Computed values

crystal; system; method; length of the new Si-Si bond in the product [Å]
3C-SiC(001)-2×1 with H on all other surface sites; "reaction SiH2(g) → SiH2* (addition to dangling bonds; one Si atom bonds to the bare site) at a bare Si atom, next to an H-covered Si atom, in-plane cell area 1.52 nm²"; r2SCAN+rVV10; 2.33